Mo2Rh (space group I4/mmm) | r2SCAN+SOC | ρλ figure of merit for basal-plane transport: 8.661 10⁻¹⁶ Ω m² | out-of-plane (c-axis) ρλ product: 12.02 10⁻¹⁶ Ω m²
CuTa (space group P-6m2) | DFT-LDA | ρλ figure of merit for basal-plane transport: 8.764 10⁻¹⁶ Ω m² | out-of-plane (c-axis) ρλ product: 9.595 10⁻¹⁶ Ω m²
Au (space group Fm-3m), +3% biaxial strain in the (111) plane, other dimensions held | N12 | ρλ figure of merit for basal-plane transport: 8.826 10⁻¹⁶ Ω m² | out-of-plane (c-axis) ρλ product: 8.726 10⁻¹⁶ Ω m² | total energy per atom referenced to zero strain: 25.94 meV per atom | avg. in-plane stress (+ = tension): 7.676 GPa
Sc2SbTe (space group R3m) | DFT (r2SCAN) | ρλ figure of merit for basal-plane transport: 16.23 10⁻¹⁶ Ω m² | out-of-plane (c-axis) ρλ product: 45.10 10⁻¹⁶ Ω m²
Nb (space group Im-3m), +0.75% uniaxial strain along [001] | DFT (PBEsol) | ρλ figure of merit for basal-plane transport: 3.825 10⁻¹⁶ Ω m² | out-of-plane (c-axis) ρλ product: 3.862 10⁻¹⁶ Ω m² | total energy per atom referenced to zero strain: 0.582 meV per atom | uniaxial tensile stress (negative in compression): 1.281 GPa
AlIrZn2 (space group I-4m2) | DFT (r2SCAN) | ρλ figure of merit for basal-plane transport: 11.64 10⁻¹⁶ Ω m² | out-of-plane (c-axis) ρλ product: 20.43 10⁻¹⁶ Ω m²
Pt2Os (space group P-3m1) | DFT (PBEsol) | ρλ figure of merit for basal-plane transport: 4.563 10⁻¹⁶ Ω m² | out-of-plane (c-axis) ρλ product: 6.074 10⁻¹⁶ Ω m²
cubic ReO3 (space group Pm-3m), +1.5% uniaxial strain along [111], other dimensions held | DFT (r2SCAN) | ρλ figure of merit for basal-plane transport: 13.26 10⁻¹⁶ Ω m² | out-of-plane (c-axis) ρλ product: 12.91 10⁻¹⁶ Ω m² | total energy per atom referenced to zero strain: 3.351 meV per atom | uniaxial tensile stress (negative in compression): 5.352 GPa
GaZr2C (space group R-3m) | DFT (r2SCAN) | ρλ figure of merit for basal-plane transport: 13.59 10⁻¹⁶ Ω m² | out-of-plane (c-axis) ρλ product: 39.04 10⁻¹⁶ Ω m²
RuZrHfN3 (space group P3m1) | DFT (PBEsol) | ρλ figure of merit for basal-plane transport: 13.92 10⁻¹⁶ Ω m² | out-of-plane (c-axis) ρλ product: 10.10 10⁻¹⁶ Ω m² | Voigt-Reuss-Hill Poisson ratio ν_VRH: 0.264 | longitudinal acoustic velocity (polycrystalline average): 6.989 km/s | transverse wave speed c_T in a polycrystalline solid: 3.956 km/s | Debye temperature derived from elastic moduli: 592.9 K
In2Pd (space group P4/mmm) | DFT (r2SCAN) | ρλ figure of merit for basal-plane transport: 11.28 10⁻¹⁶ Ω m² | out-of-plane (c-axis) ρλ product: 10.00 10⁻¹⁶ Ω m²
hcp Cd, P = 1.5 GPa | DFT (r2SCAN) | ρλ figure of merit for basal-plane transport: 12.33 10⁻¹⁶ Ω m² | out-of-plane (c-axis) ρλ product: 11.92 10⁻¹⁶ Ω m²
fcc Al, -3.6% axial strain along [111] at fixed cross-section | WC | ρλ figure of merit for basal-plane transport: 4.915 10⁻¹⁶ Ω m² | out-of-plane (c-axis) ρλ product: 5.352 10⁻¹⁶ Ω m²
CuNi2Ti (space group I-4m2) | DFT (PBEsol) | ρλ figure of merit for basal-plane transport: 12.06 10⁻¹⁶ Ω m² | Voigt-Reuss-Hill Poisson ratio ν_VRH: 0.310 | longitudinal acoustic velocity (polycrystalline average): 6.175 km/s | transverse wave speed c_T in a polycrystalline solid: 3.240 km/s | Debye temperature derived from elastic moduli: 476.5 K
InNiMg (space group I4mm), cell parameters taken from MgPtIn | DFT (r2SCAN) | ρλ figure of merit for basal-plane transport: 11.03 10⁻¹⁶ Ω m² | out-of-plane (c-axis) ρλ product: 13.71 10⁻¹⁶ Ω m²
Ti2N (space group R-3m) | SOGGA | ρλ figure of merit for basal-plane transport: 10.11 10⁻¹⁶ Ω m² | out-of-plane (c-axis) ρλ product: 7.324 10⁻¹⁶ Ω m²
AlTa (space group P63/mmc) | DFT (r2SCAN) | ρλ figure of merit for basal-plane transport: 9.144 10⁻¹⁶ Ω m² | out-of-plane (c-axis) ρλ product: 24.73 10⁻¹⁶ Ω m²
PtMgCaGe2 (space group I-4m2) | DFT (PBEsol) | ρλ figure of merit for basal-plane transport: 17.84 10⁻¹⁶ Ω m² | out-of-plane (c-axis) ρλ product: 21.07 10⁻¹⁶ Ω m² | Voigt-Reuss-Hill Poisson ratio ν_VRH: 0.276 | longitudinal acoustic velocity (polycrystalline average): 4.526 km/s | transverse wave speed c_T in a polycrystalline solid: 2.519 km/s | Debye temperature derived from elastic moduli: 313.1 K
AuHf (space group P4/mmm) | AM05 | ρλ figure of merit for basal-plane transport: 5.486 10⁻¹⁶ Ω m² | out-of-plane (c-axis) ρλ product: 8.581 10⁻¹⁶ Ω m²
rock-salt LaO (space group Fm-3m), +3% equibiaxial strain in (001), other strain components zero | DFT (r2SCAN) | ρλ figure of merit for basal-plane transport: 9.215 10⁻¹⁶ Ω m² | out-of-plane (c-axis) ρλ product: 8.861 10⁻¹⁶ Ω m² | total energy per atom referenced to zero strain: 28.36 meV per atom | avg. in-plane stress (+ = tension): 8.132 GPa
Ni3PtCa2 (space group R-3m) | DFT (PBEsol) | ρλ figure of merit for basal-plane transport: 12.10 10⁻¹⁶ Ω m² | out-of-plane (c-axis) ρλ product: 10.05 10⁻¹⁶ Ω m² | Voigt-Reuss-Hill Poisson ratio ν_VRH: 0.302 | longitudinal acoustic velocity (polycrystalline average): 4.868 km/s | transverse wave speed c_T in a polycrystalline solid: 2.593 km/s | Debye temperature derived from elastic moduli: 345.2 K
Ta (space group Im-3m), +2.4% axial strain along [111] at fixed cross-section | MS-PBEl | ρλ figure of merit for basal-plane transport: 4.230 10⁻¹⁶ Ω m² | out-of-plane (c-axis) ρλ product: 4.150 10⁻¹⁶ Ω m² | total energy per atom referenced to zero strain: 8.552 meV per atom | uniaxial tensile stress (negative in compression): 6.525 GPa
Sc2SnO (space group R-3m) | DFT (PBEsol) | ρλ figure of merit for basal-plane transport: 9.504 10⁻¹⁶ Ω m² | Voigt-Reuss-Hill Poisson ratio ν_VRH: 0.280 | longitudinal acoustic velocity (polycrystalline average): 5.768 km/s | transverse wave speed c_T in a polycrystalline solid: 3.188 km/s | Debye temperature derived from elastic moduli: 416.6 K
NiRh (space group P4/mmm) | DFT (PBEsol) | ρλ figure of merit for basal-plane transport: 4.090 10⁻¹⁶ Ω m² | out-of-plane (c-axis) ρλ product: 4.237 10⁻¹⁶ Ω m²